First-principles data

r2SCAN run on MoSi2 (molybdenum disilicide) (I4/mmm), Mo–Si vacancy pair (remark: this method missed its lab check on diffusion in compounds; a lower path may exist; uses lower magnetic states in which it wasn't relaxed; may not be converged with the cell's size) finished: activation enthalpy of diffusion perpendicular to c, ΔH_f + ΔH_m, at stoichiometry and 300 °C = 8.11 eV, activation enthalpy for diffusion parallel to c, ΔH_f + ΔH_m, at stoichiometry and 300 °C = 8.90 eV